{"formula": "4H-SiC", "sg": "P63mc", "case": "Si on C's site, 4H polytype, charge +1, spin 1/2, on the quasi-cubic site of C, about C1 symmetry, nucleus: Si with 3 C at 1.87 to 1.88 Å and 1 Si at 2.16 Å, 2.16 Å from the atom with the most spin", "xc": "PBEsol on HSE06 geometries", "remark": "the isotropic part lacks core polarization", "isotropic HFCC of ²⁹Si [MHz]": 7.17, "axial component b of the ²⁹Si hyperfine tensor (A∥ = a + 2b) [MHz]": 0.49}
{"formula": "diamond cubic Si", "sg": "Fd-3m", "case": "complex formed by an Al substitutional and Fe at an interstitial site, charge 0, spin 3/2, about Cs symmetry, nucleus: Si with 4 Si at 2.35 to 2.39 Å and 1 Fe at 2.80 Å, 2.8 Å from the atom with the most spin", "xc": "HSE06", "remark": "the isotropic part lacks core polarization", "isotropic HFCC of ²⁹Si [MHz]": -5.51, "axial component b of the ²⁹Si hyperfine tensor (A∥ = a + 2b) [MHz]": 0.64}
{"formula": "alpha-quartz SiO2", "sg": "P3221", "case": "complex formed by C substituting for Si and a Si vacancy, charge -3, spin 1/2, about C1 symmetry, nucleus: Si with 4 O at 1.60 to 1.62 Å, part of the defect, 4.0 Å from the atom with the most spin", "xc": "PBEsol on HSE06 geometries", "remark": "HSE06, which gave the structure, may spread the hole too far; the isotropic part lacks core polarization", "isotropic HFCC of ²⁹Si [MHz]": 0.06, "axial component b of the ²⁹Si hyperfine tensor (A∥ = a + 2b) [MHz]": -0.20}
{"formula": "beta-Si3N4", "sg": "P63/m", "case": "Si antisite on the N site, charge +2, spin 1/2, on the N site with 3 Si at a mean 1.73 Å, about C1 symmetry, nucleus: Si with 3 N at 1.69 to 1.72 Å and 1 Si at 2.21 Å, 2.21 Å from the atom with the most spin", "xc": "HSE06", "remark": "the isotropic part lacks core polarization", "isotropic HFCC of ²⁹Si [MHz]": -20.4, "axial component b of the ²⁹Si hyperfine tensor (A∥ = a + 2b) [MHz]": -4.25}